Calculated properties

Within rVV10, monoclinic Al3B4N7 (Cm, monoclinic) (2 GPa) is found to have a hole mass (harmonic mean over directions) of 1.275 m_e.

rhombohedral scandium oxide (Sc2O3) (R-3c, rhombohedral) was studied in HSE06 hybrid DFT, where its calculated band gap equals 6.1 eV. In the lab, Sc2O3 (Ia-3) shows a band gap of 5.9 eV (single crystal).

Within MACE-MPA-0 (machine-learned potential), an isolated sheet of molybdenum disulfide (MoS2) (-0.5% uniaxial strain along the shortest lattice vector) is found to have an energy relative to the unstrained cell of 0.343 meV/atom and a uniaxial stress, positive in tension of -0.738 N/m.

Within DFT (PBE), omega-titanium (+1.6% (11-20) biaxial strain) is found to have a lowest optical phonon at the zone centre (negative if imaginary) of 127.8 cm⁻¹.